Computed values

Crystal; Case; Functional; Remark; Result
α-cristobalite SiO2(101) with 4.9 Q3 silanols (single Si-OH) per nm²; "reaction O-GaEt2* + O3 → O-GaEt(CH2CH2-OOOH)* (oxidant's insertion; following O-H* + GaEt3 → O-GaEt2* + C2H6; the grafted Ga is bonded to one O and one OH of the surface), periodic surface cell, 1.63 nm²"; HSE06-D3(BJ)//r2SCAN+rVV10; "not checked against measurements; an electron probably moves on adsorption; the surface has already gained unpaired spins"; adsorption energy before reaction (negative if bound) -0.89 eV
Ge(100)-(2×1), with one Cl on each dimer atom; etch step (*Ge)2(*GeCl)GeCl + Cl2(g) → (*Ge)(*GeCl)GeCl2 + *GeCl (Cl2 breaking the Ge-Ge back bond), 1.28 nm² cell; HSE06-D3(BJ)//r2SCAN+rVV10; not checked against measurements; "adsorption energy before reaction (negative if bound) -0.20 eV; E(product) − E(separated reactants) -1.41 eV"
Si(111) with a single hydrogen atom chemisorbed on each first-layer silicon atom; etch step (*Si)GeH2Cl + H2O(g) → *SiH + GeH2Cl(OH)(g) (H2O breaking the last Ge-Si back bond), supercell cross-section 1.15 nm²; RPBE//r2SCAN+rVV10; not checked against measurements; "reactant adsorption energy (negative if bound) -0.03 eV; E(separated products) − E(separated reactants) -0.03 eV; reaction energy before product desorption (relative to isolated reactants) 0.09 eV; desorption energy of the gas-phase product -0.12 eV"